Calculated properties

compound; space group; case; method; remark; result
BaHfH6; #166; P = 6 GPa; optB88-vdW; -; density of states within about 0.2 eV of the Fermi level 0.082 states/eV per atom
GeCSi2O8; #5; -; DFT-r2SCAN; -; mean electron effective mass 0.60 m_e
Fe2Co3Ni3; Fmmm; -; MACE-MPA-0 (machine-learned potential); -; formation energy -0.03 eV/atom
Mg4SSeTe2; #123; -; HSE06@PBE; -; calculated band gap 1.55 eV
LiCaHGeO4; #4; -; DFT-PBEsol; -; hole mass (harmonic mean over directions) 1.775 m_e
Ge4Te3Se; #221; -; DFT-PBEsol; -; bulk modulus 58 GPa
GaAl5P3As3; P3m1; -1% biaxial strain in the (0001) plane; GFN1-xTB (tight binding); -; volume 21.4 Å³/atom
Ti2IrCo5; Amm2; -; DFT-r2SCAN; doubtful: it includes the strain energy of another functional's geometry; formation energy -0.18 eV/atom
FeCoMn2; #216; +1% equibiaxial strain in (111); DFT-PBE; -; net magnetic moment 1.71 μB/atom
fluorite-type PtAl2; Fm-3m; -; DFT-PBE; without LO-TO splitting; highest zone-center phonon frequency 286 cm-1
PdBrI; #160; at the lattice parameters of NiBrI; DFT-PBE; -; density of states within about 0.4 eV of the Fermi level 1.177 states/eV per atom
marcasite-type RuAs2; Pnnm; -0.75% uniaxial strain along [010]; DFT-PBEsol; -; mean electron effective mass 0.72 m_e
Mg2AsBr; #160; P = 4 GPa; HSE06@PBE; -; calculated smallest direct gap 0.958 eV
Mg4ZnO5; #87; +1% equibiaxial strain in (001); PET-OMAD-S (machine-learned potential); -; "energy relative to the unstrained cell 1.754 meV/atom; mean in-plane stress, positive in tension 2.897 GPa"
TaNbCN; #156; -2.4% [0001] uniaxial strain; PET-OMat-S (machine-learned potential); -; volume 11.2 Å³/atom
RuAl2; #164; -; DFT-PBEsol; -; formation energy -0.28 eV/atom